First-principles data

* O vacancy with added H and F near the interface of SiO2 on Si(001) (model 2), d_int = 0.8 Å (in Si, from interface #1): r²SCAN (remark: one site in one model; shallow levels aren't counted) stable charge q for EV ≤ EF ≤ EC of Si 0.00 e